Task: estimate the DFT (r2SCAN) result for C bound to the Pd vacancy in Pd2Si in P-62m (most stable Pd vacancy site, C with 2 Si and 2 Pd neighbors).
Answer: closest C-Si contact 1.85 Å, closest C-Pd contact 2.14 Å, separation between C and the nearest non-vacant Si site of the ideal lattice 1.76 Å and shortest C–V_Pd distance 2.1 Å

Q: What does DFT (r2SCAN) give for a carbon interstitial (C_{i}) in RhSi in Pnma (preferred site, C with 3 Si and 2 Rh as neighbors, host Si displaced from regular lattice positions)?
A: The closest C-Si contact is 1.76 Å, the closest C-Rh contact is 2.21 Å and the C offset from the closest perfect-lattice Si position (a vacancy) is 1.06 Å.